Computed values

compound, symmetry, system, theory, remark, result
amorphous carbon-doped silicon oxide (SiCOH) with a methyl/Si molar ratio of one third (represented by Si30C10O55H30), -, "reaction Si-CH3 + NH3 → Si-NH2 + CH4 of one molecule with one Si-CH3 bond, scission of a representative 1.83 Å bond, with 3 O and 1 C around the attacked silicon and 3 H and 1 Si around the leaving carbon, whose other bonds lie 108°, 112° and 113° from it", r2SCAN on r2SCAN+rVV10 geometries, not checked against measurements; the glass is a bond-switching model, energy of the pre-reaction complex relative to the gas-phase molecule and the bare glass -0.08 eV
substitutional N on the O site in amorphous In-Ga-O (In:Ga = 1:1), -, "O site with Ga–O = 1.81 Å and In–O = 2.05, 2.21 Å before defect formation", DFT-r2SCAN, "a learned potential made the glass; not checked against measurements, and a related check on crystals missed; a single hole may be bound too weakly; one site in one model", donor ionization energy (+/0) 0.61 eV; (0/−) level's depth below the conduction band minimum 0.61 eV; (+/0) level relative to the valence band maximum 0.95 eV; acceptor ionization energy (0/−) 0.96 eV
gaseous In(NMe3), -, name: (trimethylamine)indium, ωB97X-D3(BJ), -, zero-point energy E_ZP 3.327 eV
GaNiZr, P-62m, r2SCAN-relaxed structure, DFT-r2SCAN, -, Sharvin conductance per unit area through the (0001) plane 0.573 ×10¹⁵ S/m²; Sharvin conductance per unit area through the (10-10) plane 0.0843 ×10¹⁵ S/m²; Sharvin conductance per unit area through the (11-20) plane 0.0853 ×10¹⁵ S/m²; Sharvin conductance per unit area through the (10-11) plane 0.495 ×10¹⁵ S/m²
bare W(110), -, "Si atom (in SiH; bonded to H, and to 4 W of the surface) of reacted SiH2Cl2 (split into SiH2 (on W) and 2 × Cl (on W)), coverage 0.88 per nm²", r2SCAN ΔSCF on r2SCAN+rVV10 geometries, "its lab check passed, but had no case like this; other products may be lower", "binding energy of the Si 2p3/2 photoemission line (zero at the Fermi level, calibrated using one measured line) 99.34 eV"
gas-phase dissociative electron attachment e⁻ + MnMe(CO)2 → Mn(CO)2⁻ + CH3, -, -, B2GP-PLYP-D3(BJ)//ωB97X-D3(BJ), not checked against measurements; spin-contaminated; a ground state's spin is unsure, thermochemical reaction threshold ΔE(0 K) 1.50 eV
isolated slab with 5 metal-atom layers built from bulk ferroelectric Pca21 Hf0.5Zr0.5O2 in the (111) orientation, -, "c as the polar axis, Hf layers alternating with Zr layers, 45 Å² surface cell with 1 H2O added to each side and 1 H⁺ removed from the positive side and placed on the negative side", r2SCAN+rVV10, not checked against measurements; sensitive to the arrangement of H, "vacuum level difference between the polar faces (positive minus negative) 0.68 eV; IE shift vs. bare film (from bulk E_v, avg. of both faces) -0.68 eV"
Cd2Ba3As4, C2/m, "structure optimized with r2SCAN, axes chosen so that a > c > b", r2SCAN + Boltzmann transport with a constant mean free path, "not checked against measurements; without dispersion, so weakly bound layers or chains may lie too far apart; its Fermi surface is small, so slight doping could change this greatly; it has a gap, or nearly one, in some functional, so may be no metal", "orbital MR (B ⊥ I, Bλ = 100 T nm, three-axis average) 7.0 %; orbital MR (B ⊥ I, Bλ = 1000 T nm, three-axis average) 170 %; longitudinal Lorentz-force magnetoresistance Δρ/ρ_0 (three-axis mean, B × mean free path = 100 T nm) 4.1 %; longitudinal Lorentz-force magnetoresistance Δρ/ρ_0 (three-axis mean, B × mean free path = 1000 T nm) 41 %"
interstitial H in a non-crystalline In-Ga-Zn mixed oxide (In:Ga:Zn = 3:1:2 by moles of metal), -, "sample #5, 168 atoms", DFT-r2SCAN, a learned potential made the glass; not checked against measurements; the RPA puts such levels lower in energy, energy below the CB edge at which the formation energies of the most stable +1 site and the most stable -1 site cross (hydride only for charge -1) -1.16 eV
the reaction CH3CCH* → CH3CC* + H* on Ni(111), -, -, harmonic transition-state theory on RPBE//rev-vdW-DF2, -, "base-10 logarithm of the forward reaction rate constant in s⁻¹ at 200 °C 3.0; base-10 logarithm of the forward reaction rate constant in s⁻¹ at 300 °C 4.9; base-10 logarithm of the forward reaction rate constant in s⁻¹ at 400 °C 6.2; log10 of the site-normalized backward rate constant in s⁻¹ at unit coverages, 300 °C 6.7; log₁₀ of the surface reaction probability per collision from the gas phase at 300 °C 0.0"
"bare, unpassivated (110) NiAl", -, "I atom (bonded to Ti, and to Ni of the surface; one of 2 alike) of intact adsorbed TiI4, areal coverage of 1.08 per square nanometer", r2SCAN ΔSCF on r2SCAN+rVV10 geometries, "not checked against measurements; at best metastable, as a reacted form is lower", "core-level I 3d5/2 binding-energy shift (relative to I bonded to Ti in gaseous titanium tetraiodide, after adding the adsorbate-free surface's work function) -1.67 eV; initial-state part of the I 3d5/2 shift (relative to I bonded to Ti in gaseous titanium tetraiodide, after adding the adsorbate-free surface's work function) 0.61 eV; final-state (screening) part of the I 3d5/2 shift (relative to I bonded to Ti in gaseous titanium tetraiodide, after adding the adsorbate-free surface's work function) -2.28 eV"
Cu, Fm-3m, "in tension along [110], other stresses relaxed", RPBE, -, true stress at 10% tensile strain 4.03 GPa
dissociation of gaseous HfCl(OH)2⁻ into HfCl(OH) and OH⁻, -, -, ωB97M-V//ωB97X-D3(BJ), not checked against measurements; the spin-orbit correction may lower a closed shell slightly too much, dissociation energy at 0 K 4.48 eV
additional copper atom in the amorphous Nb2O5 matrix, -, electron chemical potential at midgap, DD-PBE0 on r2SCAN geometries, not checked against measurements; a learned potential made the glass, lowest-energy charge state 2 e
"AlN(0001), with OH on three in four of the top Al atoms and H2O on the rest", -, -, PBEsol ΔSCF on r2SCAN+rVV10 geometries, "its lab check passed, but had no case like this; the slab has an unscreened polarization field; the surface is metastable, as it has a lower form; its calibration, in a metal, may not carry over", "bulk-like Al 2p3/2 binding energy at about 5 Å depth (vacuum-level reference, calibrated using one measured line) 78.33 eV"
reaction of aqueous HF with GeH(SiH3)2-H (a cluster model of SiGe) that breaks the Ge-H bond, -, "with 3 extra water molecules treated explicitly, 1 mol L⁻¹ etchant, direct pathway involving no adduct", LC-ωPBE-D3(BJ)/SMD//B3LYP-D4, this method missed its lab check, Gibbs free energy of association of the separated reactants into the reactant complex at 25 °C 29.0 kJ/mol; Gibbs energy of the activated complex minus that of the isolated reactants at 25 °C (Ge–F formation and Ge–H rupture with 4-fold hydrogen transfer) 150.5 kJ/mol; Gibbs free energy of the product complex relative to the separated reactants at 25 °C 24.5 kJ/mol
solid Ga(C13H20N2O2)Cl (C13H20N2O2 has SMILES CC([O-])=CC(C)=NCCCN=C(C)C=C(C)[O-]), -, "molecular crystal, space group P-1, Z = 2 in the primitive cell", PBE0-D4//rev-vdW-DF2, the same calculation in rev-vdW-DF2 missed its lab check on differences between like compounds, "sublimation energy at 0 K without ZPE 144.8 kJ/mol; ΔH_subl at 298 K (est., static energy less 2RT) 139.8 kJ/mol; D4 dispersion contribution to the static sublimation energy 132.8 kJ/mol"
interstitial F at the coincidence interface of B20 CoSi(001) with Ta-terminated WC-type TaN(0001), -, "one solute per 1.54 nm² of interface, lattice-matched at 8:21 surface cells with a 0° twist, mismatch strain of -0.5% and -1.5% taken up by TaN", DFT-PBEsol, "the same calculation in r2SCAN missed its lab check; an idealized interface, with no sites tried inside the TaN; the interface was relaxed in a higher electronic state; the conductor would break within itself first", "Rice-Wang ΔW_sep per solute, solute retained on the cleaved TaN surface (< 0 embrittling) -3.38 eV"
a (001) superlattice of perovskite SrTiO3 and SrHfO3, -, "1 and 1 cation planes in turn, stress-free, space group Pc, pseudocubic axes a ≤ b", PBEsol on r2SCAN+rVV10 geometries, not checked against measurements; its symmetry isn't settled, average Born effective charge of Sr along the a axis 2.50 e; site-averaged b-axis Born effective charge of strontium 2.50 e; Born effective charge along c averaged over all Sr ions 2.60 e; average Born effective charge of Ti along the a axis 6.25 e; site-averaged b-axis Born effective charge of titanium 6.25 e; Born effective charge along c averaged over all Ti ions 6.09 e
"Ru (0001), bare", -, "bis(ethylcyclopentadienyl)ruthenium adsorbed on a full inhibitor layer of thiophene (bound by thiophene → C4H4S*; 2.5 per nm²), less one molecule per cell,, A = 1.57 nm², P = 10 Pa", transition-state theory on r2SCAN+rVV10, not checked against measurements; with estimated vibrations, "log10 of the equilibrium site occupancy (fraction of sites) by the intact molecule at 250 °C, neglecting reactions -3.5"
H12Si108 model of a-Si:H with 10% H, -, "one CH4 molecule, at the bottleneck of one cell, 11-membered Si ring, centered 0.84 Å from the nearest atom of the unperturbed glass, shortest contact H–H 1.86 Å", r2SCAN on r2SCAN+rVV10 geometries, not checked against measurements; a learned potential made the glass, "permeation barrier (highest point on the lowest-barrier path through the glass, relative to the free gas) 3.70 eV; overall diffusion barrier along the optimal minimum-energy path (MEP) through the glass, referenced to the lowest-energy site 2.67 eV"
aqueous cleavage of the Si-H bond of Si(OSiH3)3-H (a cluster model of silicon's native oxide) by HF with HCl, -, "3 additional explicit water molecules, 1 M preassociated etchant, associative pathway", ωB97M-V/C-PCM//B3LYP-D4, this method missed its lab check, "Gibbs free energy of association of the separated reactants into the reactant complex at 25 °C 37.9 kJ/mol; ΔG_TS1 vs. isolated reactants (Si–F bond making plus 3 H transfers, T = 25 °C) 78.6 kJ/mol; ΔG(INT) vs. separated reactants (adduct, 25 °C) 46.1 kJ/mol; G(TS2) − G(separated reactants) for the Si–H bond-breaking and H-transfer step at 25 °C 93.9 kJ/mol; Gibbs free energy of the product complex relative to the separated reactants at 25 °C -78.2 kJ/mol"
"clean, flat fcc Ir(511) surface", -, (1×1) slab, r2SCAN + Boltzmann transport, this method missed its lab check, "1 - p (0 for a specular surface) 0.690; thickness-normalized surface resistivity contribution, Δρ·t per surface, thick film, current-direction average 5.14 μΩ cm nm; dρ/d(1/t) per surface in the thick-film limit, J ∥ [01-1] 3.77 μΩ cm nm; dρ/d(1/t) per surface in the thick-film limit, J ∥ [2-5-5] 6.51 μΩ cm nm; 1 - p, unrelaxed (0 for a specular surface) 0.669; (ρ − ρ_bulk)·d per surface of a thick film in the fully diffuse limit 7.44 μΩ cm nm"
gas-phase dissociation ScH2(OH)⁺ (rearranged) → ScH2⁺ + OH, -, -, ωB97M-V//ωB97X-D3(BJ), not checked against measurements; a ground state's spin is unsure, dissociation energy at 0 K 5.09 eV